Calculated properties

formula & symmetry & case & functional & near-Fermi-level density of states (DOS, window half-width ≈ 0.2 eV) [states/eV per atom] \\
\hline
TaW₄Cr₄ & I4/mmm, tetragonal & 9 GPa & r2SCAN & 0.492 \\
MoN & P6₃/mmc, hexagonal & - & PBEsol & 0.380 \\